First-principles data

MoOCl4* dissociation to MoOCl3* + Cl* on CH3/Mo(110) with 7.1 CH3 species/nm², slab area 1.12 × 10⁻¹⁴ cm² per cell | RPBE//rev-vdW-DF2 (remark: the barrier may be too high, as the path starts above the reactants' lowest state; the layer rearranges into a higher form than its reference, and a lower one may exist) | transition-state energy relative to the gas-phase reactant 0.96 eV
the reaction Ru(cymene)(tmm)* → Ru(cyclo[C(CH(CH3)2)CHCHC(CH2)CHCH])(tmm)* + H* on Ru(0001) precovered with 5.0 H per nm², 1.59 nm² cell, cymene: p-cymene, tmm: trimethylenemethane | optB88-vdW//rev-vdW-DF2 (remark: the same calculation in rev-vdW-DF2 missed its lab check on clean surfaces' barriers; the search may have missed a lower arrangement of the layer; any barrier to entering the layer is left out) | transition-state energy relative to the gas-phase reactant -1.25 eV